Simulation summary

r2SCAN+rVV10 gives C14H8CuN6O2 (space group P-1) a hole mass (at 3° from [1−10]) of 2.6 m_e and a hole mass (at 25° from [110]) of 35 m_e.
r²SCAN predicts that Ta5Mn4Rh (space group No. 123) has an electrons per atom (filled shells, Ta 5d) of 4.0, a band centre from the Fermi level (filled shells, Ta 5d) of -3.08 eV, an electrons per atom (filled shells, Mn 3d) of 6.0, a band centre from the Fermi level (filled shells, Mn 3d) of -2.14 eV, an electrons per atom (filled shells, Rh 4d) of 8.2 and a band centre from the Fermi level (filled shells, Rh 4d) of -3.72 eV.